Calculated properties

- the first intermediate in the aqueous cleavage of the Si-O bond of SiF3-OSiH3 (a cluster model of SiO2) by HF, 1 further explicit water, etchant at 1 mol/L, associative path; at this point: adduct: ωB97M-V/SMD//B3LYP-D4 WBI(Si–O_leaving) 0.61, net atomic charge of the silicon centre from intrinsic atomic orbitals 2.06 e, IAO charge on the leaving O -0.96 e
- first intermediate in the aqueous cleavage of the Si-O bond of Si(OH)3-OSi(OH)3 (a cluster model of SiO2) by water, 6 further explicit waters, in pure water, associative path; at this point: adduct: ωB97M-V/SMD//B3LYP-D4 WBI(Si–O_leaving) 0.65, net atomic charge of the silicon centre from intrinsic atomic orbitals 1.88 e, IAO charge on the leaving O -1.02 e